DFT results

When the gas-phase reaction Mo(NH2)F5 + NH3 → Mo(NH2)2F4 + HF is calculated with r2SCAN-D4//ωB97X-D3(BJ) (remark: the same calculation in ωB97M-V missed its lab check on transition metals' reaction enthalpies), the enthalpy change from reactants to products at 298 K is 36.1 kJ/mol.

When O/RuAl(100) with Al termination, O present as an atomic layer (O coverage of 9.8 atoms/nm²) is calculated with r2SCAN+rVV10 on rescaled rev-vdW-DF2 geometries (remark: the same calculation in rev-vdW-DF2 missed its lab check on pure metals; the layer reconstructs the surface, and other reconstructions may be lower), the mean adsorption energy per O atom, O taken from gaseous H2O minus H2, negative if exothermic is -1.14 eV.

We ran RPBE//r2SCAN+rVV10 on the reaction 1/2 O2(g) → O(surface) on O adsorbed at 3.1 per nm² on Ge(100)-(2×1) with one H terminating each dimer atom (1.28 nm^2 surface supercell) (remark: r2SCAN+rVV10 missed its lab check on metals; a rebuilt layer, which a real surface needn't reach) and found that its ΔE_r averaged over coverage from 0 to this value is -2.36 eV and its coverage-averaged reaction energy, 1.6 nm⁻² → this coverage is -2.48 eV.

We ran B3LYP-D4/C-PCM with no outer waters on the aqueous species In(C3H7NO2)(OH)(H2O)4²⁺ (octahedral, singlet, ligand bound by 1 carboxyl O, protonated at amine N; ligand, in any protonation state: L-alaninate) and found that its highest harmonic frequency is 3807 cm^-1.

When polar orthorhombic (Pca21) ZrO2 with Ba on 3.12% of the cation sites and W on 3.12% of the cation sites (stress-free, one quasi-random Zr30BaWO64 cell, lowest unconstrained path found for polarization reversal in 32 formula units) is calculated with r2SCAN+rVV10 (remark: not checked against measurements), the polarisation switching barrier is 14.7 meV per formula unit.

When a Be atom occupying a Zr lattice site (BeZr) in zircon (ZrSiO4) is calculated with r2SCAN with HSE06 band edges (remark: a further charge may be stable), the highest stable defect charge state is 2 e and the lowest value of q among the stable charge states is -2 e.

When the reaction B-O + CH3OH → B-OCH3 + H-O of one molecule with one B-O bond in borophosphosilicate glass with three B and two P to 14 Si (modelled as Si28B6P4O75) (at one 1.37 Å bond picked for a low transition state, with the attacked B bonded to 3 O, and the leaving O to 1 B and 1 Si at an angle of 125° to the bond) is calculated with r2SCAN on r2SCAN+rVV10 geometries (remark: the same calculation in r2SCAN+rVV10 missed its lab check on reaction energies; the glass is a bond-switching model), the net reaction energy E_rxn (reference: molecule in vacuum and empty glass matrix, negative values favorable) is 0.11 eV.

We ran DFT-r2SCAN on an O atom (bonded to 1 In and 3 Zn; 3.45 Å from the defect) at interstitial H (charge -1; as a hydroxyl; nearest metals Zn at 2.5 Å, In at 2.8 Å, In at 3.0 Å, In at 3.1 Å and Zn at 3.2 Å) in amorphous In-Ga-Zn oxide (In:Ga:Zn = 2:1:2) (remark: such values missed their lab check; a learned potential made the glass; metals trap two of the electrons, and in HSE06 such forms are almost never as stable as charge +1) and found that its ¹⁷O quadrupole coupling constant (C_Q) is 3.07 MHz and its EFG asymmetry parameter η is 0.71.

We ran r2SCAN+rVV10 on the reaction O-SiH2(NHtBu)* + OH → O-SiH2(OH)* + NHtBu (ligand's substitution by a radical; following O-H* + SiH2(NHtBu)2 → O-SiH2(NHtBu)* + tBuNH2; the grafted Si is bonded to one O of the surface) on SiO2(101) surface (α-cristobalite) bearing 4.9 OH/nm² as single silanols (periodic surface cell, 1.63 nm²) (remark: not checked against measurements) and found that its energy of reaction between isolated reactants and isolated products is -0.73 eV, its energy of reaction from isolated reactants to isolated products, at the best site identified is -1.15 eV, its ΔE_rxn from the separated reactants to the adsorbed products, prior to desorption is -1.63 eV and its energy required to desorb the gaseous product is 0.91 eV.

When a parallel bilayer of MgBr2 with its upper layer shifted 7/12 of the cell's long diagonal from AbC CaB stacking (sites lettered from the bottom, anions in capitals, AbC AbC is at 1/3) is calculated with r2SCAN+rVV10 (remark: not checked against measurements), the relative stacking energy (AbC AbC taken as zero) is 6.99 meV per unit cell and the interlayer gap Δz between the interfacial atomic planes is 3.360 Å.

When the H–Y complex (H_i–Y_Hf) in ferroelectric orthorhombic hafnia (charge +1, spin 1/2, about C1 symmetry, nucleus: Y with 8 O at 2.14 to 3.06 Å and 1 H at 2.75 Å, part of the defect, 2.39 Å from the atom with the most spin) is calculated with r2SCAN on HSE06 geometries (remark: the electron may be partly the host's own; the isotropic part lacks core polarization), the isotropic part of the ⁸⁹Y hyperfine tensor is 1.27 MHz and the Y-89 axial HFCC b (A∥ = a_iso + 2b) is -0.55 MHz.

We ran LAK on r2SCAN geometries on an In atom (bonded to 6 O; 2.61 Å from the defect) at interstitial H (charge -1; as a hydroxyl; nearest metals In at 2.5 Å, In at 2.6 Å, In at 2.6 Å, In at 2.8 Å and In at 2.9 Å) in amorphous indium-zinc oxide (5:1 In:Zn) (remark: such values missed their lab check, which had only other elements; a learned potential made the glass; it may ionize in a larger cell; metals trap two of the electrons, and in HSE06 such forms are almost never as stable as charge +1) and found that its ¹¹⁵In NMR quadrupolar coupling parameter C_Q is -118 MHz.

We ran r2SCAN+rVV10 with PBEsol's Born charges and ε∞ on the Ruddlesden–Popper (RP) compound Ba4Ti3O10 ((001) film at -2% biaxial strain, space group Fmm2, the ideal Ruddlesden-Popper cell's axes a ≤ b, single domain at 0 K and fixed strain) (remark: this method missed its lab check; functionals disagree on whether it's polar; the soft mode is very sensitive to the pseudopotentials; the cell is polar, so this may be a frozen ferroelectric's response) and found that its through-thickness large-signal dielectric constant κ for a ±1 MV/cm field swing is 59.2, its change in out-of-plane polarization from 0 to 1 MV/cm is 5.15 μC cm⁻² and its out-of-plane energy storage density at 1 MV/cm is 2.54 J/cm³.

We ran harmonic transition-state theory on optB88-vdW//rev-vdW-DF2 on decomposition of surface-bound Ni(CO) to Ni* and CO* on Al-terminated Ni2Al3 (10-11) (remark: the same calculation in rev-vdW-DF2 missed its lab check on barriers) and found that its log10 of the forward rate coefficient in s⁻¹ at 200 °C is 3.5, its log10 of the forward rate coefficient in s⁻¹ at 300 °C is 5.1, its log10 of the forward rate coefficient in s⁻¹ at 400 °C is 6.2 and its log10 of the reverse rate constant in s⁻¹ at 300 °C, per site at unit coverages is 9.6.

When C diffusion along the coincidence interface of Cu(111) with C-terminated 3C-SiC(-1-1-1) (13:9 heterointerface supercell, azimuthal angle 13.9°, misfit strain of -1.4% and -1.4% accommodated in SiC) is calculated with RPBE (remark: the same calculation in r2SCAN missed its lab check; an idealized interface), the segregation energy from the Cu lattice interior, most stable bulk site as reference (negative = stable segregation) is -0.63 eV.

When an In atom (bonded to 5 O at 2.02 to 2.24 Å) in amorphous indium-gallium oxide (3:1 In:Ga) (quenched structure 6, no defects) is calculated with LAK on r2SCAN geometries (remark: such values missed their lab check, which had only other elements; a learned potential made the glass), the ¹¹⁵In NMR quadrupolar coupling parameter C_Q is 303 MHz.

We ran harmonic transition-state theory on rev-vdW-DF2 on the reaction ZrCp2Cl2* + AlH3* → ZrCp2Cl* + AlH3Cl* on Al-terminated D023-ZrAl3(110) (remark: this method missed its lab check on barriers) and found that its 200 °C forward rate constant per site at unit coverages, log10(k/s⁻¹) is 5.9, its 300 °C forward rate constant per site at unit coverages, log10(k/s⁻¹) is 6.9, its 400 °C forward rate constant per site at unit coverages, log10(k/s⁻¹) is 7.6 and its log10 of the reverse rate constant in s⁻¹ at 300 °C, per site at unit coverages is 5.4.

When polar o-Hf0.25Zr0.75O2 with 3.12% of the cations replaced by Ti (0 GPa, Zr24Hf7TiO64 quasirandom supercell, single configuration) is calculated with DFT-HSE06 (remark: not checked against measurements), the average ion-clamped dielectric constant ε_∞ is 4.66.

When the La–F complex (LaHf–FO) in ordered Hf0.5Zr0.5O2 (Pc) (atomically ordered alloy, global-minimum geometry for each charge state q) is calculated with DFT-HSE06 (remark: the supercell may bias an open shell's anisotropy; a charge isn't stable at this strain; not checked against measurements), the defect level E(-1/-2) − E_v, (001) biaxial strain of -2% is 5.201 eV and the ε(-1/-2) − E_VBM under [100] uniaxial stress at +1% strain is 5.295 eV.

We ran DFT-r2SCAN on an O atom (bonded to 2 Ga and 1 Zn; 2.79 Å from the defect) at interstitial H (charge +1; as a hydroxyl; nearest metals Ga at 2.3 Å, Zn at 2.4 Å, Ga at 2.5 Å, Ga at 2.5 Å and Zn at 2.6 Å) in amorphous gallium-zinc oxide (2:1 Ga:Zn) (remark: such values missed their lab check; a learned potential made the glass) and found that its ¹⁷O quadrupole coupling constant (C_Q) is 5.00 MHz and its EFG asymmetry parameter η is 0.50.

We ran r2SCAN with HSE06 band edges on Ag at an interstitial site (Ag_i) in α-gallium(III) oxide (remark: a lower state may be missing; less sure for a partly filled d or f shell; a charge may not be stable; an unsure finite-size correction; the carriers may be the host's own; the host's gap may be too narrow; the guest may have taken a host atom's site) and found that its (5+/4+) thermodynamic transition level above the valence band edge is 0.27 eV and its (5+/4+) thermodynamic transition level below the conduction band edge is 4.37 eV.

When Pt diffusion along the coincidence interface of Cu(111) with bcc Ta(110) (surface cell ratio 14:10, misorientation 10.2°, Ta strain ε1 = 3.1%, ε2 = -2.7%) is calculated with RPBE (remark: the same calculation in r2SCAN missed its lab check; an idealized interface), the segregation energy from the Cu lattice interior, most stable bulk site as reference (negative = stable segregation) is -0.66 eV.

When the reaction H2(g) → H* + H* (dissociative adsorption) at the two atoms of one dimer (bare As and bare As) on clean InAs(001)-(2×4)β2 (first-layer dimer, supercell area 2.96 nm²) is calculated with RPBE//r2SCAN+rVV10 (remark: r2SCAN+rVV10 missed its lab check on barriers), the E_a from the adsorbed state is 2.20 eV, the E_TS − E(separated reactants) is 2.25 eV, the energy barrier of the reverse step is 1.36 eV and the overall activation energy, largest rise from any state to a later one is 2.25 eV.

When the formation of HCO* and OH* from HCOOH* on molybdenum (110) precovered with CO at an areal density of 7.1 × 10¹⁴ cm⁻² (cell cross-section 1.12 nm^2) is calculated with optB88-vdW//rev-vdW-DF2 (remark: not checked against measurements; the layer rearranges into a higher form than its reference, and a lower one may exist), the ΔE_r (each adsorbed species calculated separately) is -1.28 eV.